Calculated properties

Calculations on anti-Ruddlesden–Popper Ca4As2O (I4/mmm) with HSE06 hybrid DFT yield a clamped-ion dielectric permittivity ε(∞) of 6.69, a n of 2.59, a birefringence of 0.082, a reflectance R (hν < E$_g$) of 0.196 and an electronic contribution to the polarizability of 24.7 Å³ per formula unit.
With HSE06 hybrid DFT, we obtain for NaGdTiO4 (P4/nmm) a clamped-ion dielectric permittivity ε(∞) of 3.92, a n of 1.98, a birefringence of 0.066, a reflectance R (hν < E$_g$) of 0.108 and an electronic contribution to the polarizability of 10.3 Å³ per formula unit.
With HSE06 hybrid DFT, we obtain for C$_4$H$_6$NiO$_6$ (P2$_1$/c) a clamped-ion dielectric permittivity ε(∞) of 2.61, a n of 1.61, a birefringence of 0.078, a reflectance R (hν < E$_g$) of 0.055 and an electronic contribution to the polarizability of 12.1 Å³ per formula unit.
Calculations on CeH2CP2O6 (C2/m) with r2SCAN+U yield a clamped-ion dielectric permittivity ε(∞) of 3.81, an ionic contribution to the dielectric constant of 6.22, a n of 1.95, a birefringence of 0.184, a reflectance R (hν < E$_g$) of 0.104 and an electronic contribution to the polarizability of 16.4 Å³ per formula unit.